Simulation summary

GGA-PBEsol gives SrCaNb2O6 (P4/mmm, No. 123) a V/N of 13 Å³ per atom.
GGA-PBEsol predicts that Sc2ZrAs2S2 (Pmmm, No. 47) (-3% (010) biaxial strain) has a V/N of 20 Å³ per atom.